Simulation summary

| Formula | Space group | System | Functional | d_NN(Cd–N) at q = -3 [Å] | off-center distance of the Cd dopant, charge state -3 [Å] |
|---|---|---|---|---|---|
| Al7BN8 | Cm | Cd on the B site, ordered alloy | DD-RSH-CAM | 2.19 | 0.06 |